DFT results

1. ThOs2P2 (Pnma): r2SCAN meta-GGA density 13.50 g/cm^3, energy relative to the most stable decomposition products 14 meV per atom, cohesive energy of the solid 6.69 eV per atom
2. tetragonal Cu1 S4 Ta16 (P-42m, No. 111): r2SCAN meta-GGA density 14.02 g/cm^3, cohesive energy of the solid 7.10 eV per atom, density of states at the Fermi level 0.662 per eV per atom
3. rhombohedral B10 F2 Li5 V4 (R-3m, No. 166): r2SCAN meta-GGA density 3.26 g/cm^3, energy relative to the most stable decomposition products 27 meV per atom, cohesive energy of the solid 5.37 eV per atom, density of states at the Fermi level 0.26 per eV per atom
4. cubic Dy6 Ni16 Si7 (Fm-3m, No. 225): r2SCAN meta-GGA density 8.84 g/cm^3, energy relative to the most stable decomposition products 25 meV per atom, density of states at the Fermi level 0.69 per eV per atom